Task: estimate the r2SCAN result for the Ti-Zn-Sn compound Ti₆ZnSn (space group P6̄m2).
Answer: formation enthalpy -0.21 eV/atom

Q: What does r2SCANh give for Hf₃GeO₈ (space group I4̄2m)?
A: The formation enthalpy is -3.33 eV/atom.

Q: What does r2SCAN give for the Y-Mg-Co compound Y₁₂MgCo₅ (space group Immm)?
A: The formation enthalpy is -0.07 eV/atom.

When Na2S4O6(H2O)2 (phase not stated) is measured, the formation enthalpy is -550 kcal/mol, or -1.325 eV/atom (298 K).
Q: What does r2SCAN+rVV10 give for Na₂S₄O₆·2H₂O (space group C2)?
A: The formation enthalpy is -1.32 eV/atom.

In experiments on Ca2SiO4 (P21/c), the formation enthalpy is -2308 kJ/mol (β-larnite, 298 K).
Task: estimate the r2SCAN0 result for β-Ca2SiO4 (space group P21/c).
Answer: formation enthalpy -3.35 eV/atom

Q: What does r2SCAN+rVV10 give for potassium bismuth telluride (KBiTe₂) (space group R3̄m)?
A: The formation enthalpy is -0.73 eV/atom.

Q: What does r2SCAN give for Al₂SrSb₂O₇ (space group R3̄)?
A: The formation enthalpy is -2.54 eV/atom.

Q: What does r2SCAN give for MgNa₂GeTe₄ (space group I4̄2m)?
A: The formation enthalpy is -0.73 eV/atom.

Q: What does r2SCAN+rVV10 give for PdSbO₄ (space group Cmmm)?
A: The formation enthalpy is -1.08 eV/atom.

Q: What does r2SCAN give for InBiSeS₂ (space group Pnma)?
A: The formation enthalpy is -0.57 eV/atom.

Q: What does r2SCAN give for the Ti-V-Mn compound Ti₃V₂Mn₃ (space group R3m)?
A: The formation enthalpy is -0.10 eV/atom.

Task: estimate the r2SCAN+rVV10 result for BaSe₂S (space group P4̄2₁m).
Answer: formation enthalpy -1.24 eV/atom

Task: estimate the r2SCAN result for HgCu₂SiSe₂S₂ (space group C2).
Answer: formation enthalpy -0.42 eV/atom

Task: estimate the r2SCAN+U result for silver chromium fluoride (Ag₅Cr₂F₁₂) (space group C2/m).
Answer: formation enthalpy -1.97 eV/atom

Task: estimate the r2SCAN+rVV10 result for Sc₂TeS₂ (space group Immm).
Answer: formation enthalpy -1.93 eV/atom

Q: What does r2SCAN give for copper titanium selenide (Cu₃TiSe₄) (space group P4̄3m)?
A: The formation enthalpy is -0.64 eV/atom.

Task: estimate the HSE06 result for rubidium vanadium oxide (Rb₂VO₃) (space group Cmce).
Answer: formation enthalpy -2.20 eV/atom

Task: estimate the HSE06 result for calcium lanthanum aluminum oxide (CaLaAlO₄) (space group I4mm).
Answer: formation enthalpy -3.29 eV/atom

Q: What does r2SCAN+rVV10 give for the Gd-Ir-Hg compound Gd₂IrHg (space group Fm3̄m)?
A: The formation enthalpy is -0.62 eV/atom.

Q: What does r2SCAN+U+rVV10 give for O1-nickel dioxide?
A: The formation enthalpy is -0.67 eV/atom.

Q: What does r2SCAN+rVV10 give for AuInI4 (space group I-4)?
A: The formation enthalpy is -0.36 eV/atom.

Q: What does HSE06+D3 give for copper zinc gallium telluride (CuZn₂GaTe₄) (space group I4̄)?
A: The formation enthalpy is -0.43 eV/atom.

Task: estimate the r2SCAN result for the Ce-Ru-Pb compound Ce₂Ru₂Pb (space group Cmmm).
Answer: formation enthalpy -0.49 eV/atom

Q: What does r2SCAN give for the Ca-Sn compound Ca₃Sn (space group Pnma)?
A: The formation enthalpy is -0.53 eV/atom.